## CO2 (Pa-3), at 0.5 GPa
rev-vdW-DF2 results
mean electron effective mass: 0.73 m_e

## Ag5 Ge1 (R32, #155)
GGA-PBEsol results
density: 10.15 g/cm³
mean distance to the nearest neighbour: 2.865 Å
lattice constant a: 4.968 Å
lattice constant c: 14.05 Å
mean distance from the Ag site to its 12 nearest neighbours: 2.868 Å